Computed values

Task: estimate the RPBE//rev-vdW-DF2 result for CH$_3$C(O)CHC(CH$_2$)O* → CH$_3$CCHC(CH$_2$)O* + O* on the Ni/Si-terminated NiSi(010) surface (lattice parameters b < a < c).
Answer: activation barrier relative to the adsorbed reactant 1.47 eV

Q: What does rev-vdW-DF2 give for the reaction Ta(CO)3* → Ta(CO)2* + CO* on N-terminated ε-TaN(10-11) (remark: this method missed its lab check)?
A: The activation barrier relative to the adsorbed reactant is 0.35 eV.

Q: What does RPBE//rev-vdW-DF2 give for H$_2$O(a) → OH(a) + H(a) on the Ir(211) surface with a preadsorbed fluorine density of 14.6 atoms/nm² (1.09 nm² of surface per periodic cell) (remark: the layer has a lower arrangement that the search missed; the barrier may be too high, as the path starts above the reactants' lowest state; the layer rearranges into a higher form than its reference, and a lower one may exist)?
A: The activation barrier relative to the adsorbed reactant is 3.11 eV, the TS energy vs. gas-phase reactant is 1.73 eV and the transition-state destabilization relative to the clean surface, both energies referenced to the gas (positive = less stable) is 1.38 eV.

Q: What does optB88-vdW//rev-vdW-DF2 give for the reaction Ru(cod)(CO)3* → Ru(cod)(CO)2* + CO* on Ru(0001) precovered with 7.5 O per nm² (1.59 nm² cell, cod: 1,5-cyclooctadiene) (remark: the same calculation in rev-vdW-DF2 missed its lab check on clean surfaces' barriers; a ligand is bound by another atom than usual; the barrier may be far too high, as the path may not begin at the reactant's lowest pose)?
A: The activation barrier relative to the adsorbed reactant is 0.36 eV.

Task: estimate the RPBE//rev-vdW-DF2 result for dissociation of adsorbed AlCl2I into AlClI* and Cl* on Al-terminated NiAl(100).
Answer: activation barrier relative to the adsorbed reactant 0.26 eV and TS energy vs. gas-phase reactant -1.72 eV

Task: estimate the optB88-vdW//rev-vdW-DF2 result for the reaction Hf(CH3O)(MeCp)2(NH2)* → Hf(CH3OH)(MeCp)2(NH)* on Hf/N-terminated HfN(100) (remark: the same calculation in rev-vdW-DF2 missed its lab check; the barrier may be far too high, as the path may not begin at the reactant's lowest pose).
Answer: activation barrier relative to the adsorbed reactant 3.02 eV

Q: What does rev-vdW-DF2 give for the reaction SiH2Cl2* → SiH2Cl* + Cl* on Si-terminated CoSi2(111) precovered with 2.7 Me-amd per nm² (1.49 nm² cell, Me-amd: N,N'-dimethylacetamidinate) (remark: this method missed its lab check on clean surfaces' barriers; the layer has a lower arrangement that the search missed; the barrier may be too low, as DFT didn't follow the whole path)?
A: The activation barrier relative to the adsorbed reactant is 0.19 eV.

Task: estimate the r²SCAN+rVV10//rev-vdW-DF2 result for the reaction Al(CH3CH(CH2)CH3)(EtCp)* → Al(EtCp)* + CH3CH(CH2)CH3* on Al-terminated RuAl(100) (remark: the same calculation in rev-vdW-DF2 missed its lab check).
Answer: activation barrier relative to the adsorbed reactant 0.99 eV

Task: estimate the optB88-vdW//rev-vdW-DF2 result for the reaction OH* → H* + O* on Al/Rh-terminated RhAl(110) precovered with 5.9 Al(CH3) per nm² (1.01 nm² of surface per periodic cell) (remark: the same calculation in rev-vdW-DF2 missed its lab check on clean surfaces' barriers; the surface itself rearranges; the layer rearranges into a higher form than its reference, and a lower one may exist; only an estimate, as no saddle converged).
Answer: activation barrier relative to the adsorbed reactant 1.76 eV

Task: estimate the optB88-vdW//rev-vdW-DF2 result for the reaction Ni(tmeda)* → Ni(CH3N(CH2)CH2CH2N(CH3)CH3)* + H* on Al-terminated Ni2Al3(10-11) (tmeda: tetramethylethylenediamine) (remark: the same calculation in rev-vdW-DF2 missed its lab check).
Answer: activation barrier relative to the adsorbed reactant 1.44 eV

Q: What does RPBE//rev-vdW-DF2 give for the reaction TiF2* → TiF* + F* on Al-terminated γ-TiAl(110) precovered with 17.5 Al per nm² (1.37 nm² of surface per periodic cell)?
A: The activation barrier relative to the adsorbed reactant is 0.51 eV, the transition-state energy relative to the separately adsorbed products is 0.44 eV and the transition-state destabilization relative to the clean surface, both energies referenced to the gas (positive = less stable) is -0.16 eV.

Q: What does r²SCAN+rVV10//rev-vdW-DF2 give for the H-elimination step cyclo[CCCH$_2$CHCHCHCHCH]* → cyclo[CCCH$_2$CHCCHCHCH]* + H* on an Rh(100) slab (remark: the same calculation in rev-vdW-DF2 missed its lab check)?
A: The activation barrier relative to the adsorbed reactant is 0.50 eV.

Task: estimate the rev-vdW-DF2 result for bond scission in SiHCl$_3$* giving SiCl$_3$* + H* on Si-terminated tetragonal WSi$_2$(112) after adsorption of an additional 14.5 Si atoms nm⁻² (1.24 nm² of surface per periodic cell) (remark: this method missed its lab check on clean surfaces' barriers; an adsorbed state may be short-lived; the search may have missed a lower arrangement of the layer).
Answer: activation barrier relative to the adsorbed reactant 0.46 eV

Q: What does RPBE//rev-vdW-DF2 give for the breakup of surface-bound Al(CH$_3$)$_3$ into adsorbed Al(CH$_3$)$_2$ and CH$_3$ fragments on the (321) face of molybdenum already carrying 3.6 N(CH$_3$)$_2$ per square nanometer (1.11 nm² of surface per periodic cell) (remark: the layer rearranges into a higher form than its reference, and a lower one may exist; an adsorbed state may be short-lived; it may split as it lands; the reactant is unbound in this method, so this means little)?
A: The activation barrier relative to the adsorbed reactant is 0.09 eV.

Task: estimate the optB88-vdW//rev-vdW-DF2 result for the reaction CH3CHOH* → CH3CHO* + H* on Ni(111) (remark: the same calculation in rev-vdW-DF2 missed its lab check).
Answer: activation barrier relative to the adsorbed reactant 0.71 eV

Q: What does r²SCAN+rVV10//rev-vdW-DF2 give for Ta(CH$_3$)$_3$Cl$_2$* → Ta(CH$_2$)(CH$_3$)$_2$Cl$_2$* + H* on Ta-precovered, Si-terminated TaSi$_2$(10$\bar{1}$2) (17.7 Ta/nm²) (1.53 nm² of surface per periodic cell) (remark: the same calculation in rev-vdW-DF2 missed its lab check on clean surfaces' barriers; the surface itself rearranges; it may split as it lands; the layer has a lower arrangement that the search missed)?
A: The activation barrier relative to the adsorbed reactant is 0.63 eV.